First-principles data

At the DFT-r2SCAN level, α-Cl2Hg3S2 (2 GPa) (remark: without LO-TO splitting) shows a highest-frequency Γ mode without LO–TO splitting of 314 cm-1.
According to DFT-PBEsol, tetragonal CeCu2GeSi (I4mm) (biaxially strained by -1.6% in the (100) plane) has an avg. in-plane stress (+ = tension) of -4.172 GPa.
According to DFT-r2SCAN, monoclinic niobium titanium silicide (NbTiSi4) (C2/m) (biaxially strained by -0.75% in the (001) plane) has a longest Si–neighbour distance in the first coordination sphere of 2.815 Å and a strain perpendicular to the (001) plane of 0.468 %.
According to GW (G₀W₀@LDA), trigonal yttrium gallium nitride (YGaN2) (P3m1) has a calculated bandgap of 1.8 eV.
According to rSCAN, monoclinic bismuth tantalum niobium oxide (Bi2TaNbO8) (Pm) has a calculated minimum direct band gap of 2.801 eV.
At the DFT-PBE level, rhombohedral ordered Mg0.5Zn0.5O (R-3m) (biaxially strained by -1% in the (0001) plane) (remark: without LO-TO splitting) shows a highest-frequency Γ mode without LO–TO splitting of 539 cm-1.
At the DFT-PBE level, cubic iron nickel boride (Fe3Ni20B6) (Fm-3m) shows a mean atomic volume of 10 A^3/atom.
At the MACE-MPA-0 (machine-learned potential) level, tetragonal barium lead tin oxide (BaPbSn2O6) (I4mm) shows a mean atomic volume of 15 A^3/atom.
At the DFT-PBEsol level, hexagonal N8Si3Zr3 (P-6) (same cell size and shape as Ge3Si3N8) (remark: doubtful: a control may not isolate what it is meant to, or may not be quite as described) shows a calculated bandgap of 1.0 eV.
At the DFT (LDA) level, tetragonal cadmium tin oxide (CdSn2O3) (P4/nmm) (same cell size and shape as MgSn2O3) shows a DOS within ~0.4 eV of EF of 0.195 states/eV per atom.
According to DFT-HSE06, a sheet of WMoTe4 (-1.6% biaxial strain in its plane) has a calculated minimum direct band gap of 1.663 eV.
According to PBE+D3(BJ), InAlN2 (P3m1) (at 5 GPa) has a mean atomic volume of 13 A^3/atom.
At the WC level, rock-salt strontium selenide (Fm-3m) (+3% (001) biaxial strain, out-of-plane dimension fixed) shows a hole effective mass (harmonic mean over directions) of 0.417 m_0.
According to DFT (LDA), trigonal indium yttrium aluminum nitride (InY2AlN4) (P3m1) (+1% (0001) biaxial strain, out-of-plane dimension fixed) has an electron effective mass m* of 0.17 m_0.
According to SCAN, ZrTiN2 (R-3m) (on the lattice of ZrMoN2) has a DOS within ~0.2 eV of EF of 0.399 states/eV per atom and a mean magnitude of the group velocity on the Fermi surface of 6.515 10⁵ m/s.
According to SevenNet-l3i5 (machine-learned potential), tetragonal ordered HgS0.75Te0.25 (I-42m) (atomic ordering with Fmm2 symmetry) has a heat of formation of -0.1 eV atom⁻¹.